Simulation summary

formula  symmetry  case  method  remark  result
GaMnLa2O6  P21/c  -  r²SCAN+U  the magnetic order is undecided  magnetic moment 0.0 μB per atom
MgCs2I4  I4/mmm  -  r²SCAN+rVV10  -  volume per atom 45 A^3/atom
PbFeO4B  Pnma  -  DFT-r2SCAN  -  highest magnetic moment on any atom 3.64 μ_B; saturation magnetization 0.00 T; E(lowest non-FM order) − E(FM) -243 meV per magnetic atom
AuPtLuTm  F-43m  -  DFT-PBE  -  ΔEf -1.1 eV per atom
PtPdS2  Pmmm  -  r²SCAN+rVV10  -  magnetic moment 0.0 μB per atom
HgPb4S5  Amm2  -  r²SCAN+rVV10  -  magnetic moment 0.0 μB per atom
GaCuSiSe4  I-4  -  r²SCAN+rVV10  -  ΔEf -0.5 eV per atom
FeLi2O3  Fdd2  metal: Li, role: cathode  r²SCAN+U  -  mean discharge potential against lithium with a lower cut-off of 1.5 V 2.27 V; gravimetric Li capacity (1.5 V lower cut-off) 398 mAh/g; ΔV/V (Li half-cell, discharged to 1.5 V) 45 %